[HSE06] diphosphorus tetrahydride (space group P2_1/c): theoretical band gap = 4.2 eV
[PBE] cubic calcium zirconium hexafluoride: theoretical band gap = 6.9 eV
[HSE06] potassium pyrosulphate (space group C2): theoretical band gap = 6.9 eV
[r2SCANh] Lu3CsO5 (space group C2/m): theoretical band gap = 3.6 eV
[HSE06] Li2CrMoS4 (space group P2/c): theoretical band gap = 2.0 eV
[r2SCAN+U+rVV10] potassium tetrachloridoferrate(III) (space group C2): theoretical band gap = 2.6 eV
[r2SCANh] NaLi3Cl4 (space group I-42m): theoretical band gap = 6.9 eV
[HSE06] NaKSO4 (space group P31c): theoretical band gap = 6.5 eV
[PBE] Co6Fe6Y (space group Immm): theoretical band gap = 0.0 eV
[HSE06] caesium hydride (space group P6_3/mmc): theoretical band gap = 3.9 eV [observed: CsH (Fm-3m): band gap = 4.4 eV (at zero pressure)]
[HSE06] Hg2Cs2O3 (space group Imm2): theoretical band gap = 3.5 eV
[HSE06] chalcopyrite CaGeN2: theoretical band gap = 4.1 eV
[r²SCAN] manganic fluoride (space group Pm-3m): theoretical band gap = 0.0 eV
[r²SCAN] SnTl2S3 (space group Pnma): theoretical band gap = 0.8 eV [observed: SnTl2S3 (C2/m): band gap = 1.44 eV (indirect)]
[HSE06] SiPH6Br (space group Cm): theoretical band gap = 5.9 eV
[evGW0] BeLiRbF4 (space group P6_3): theoretical band gap = 12.6 eV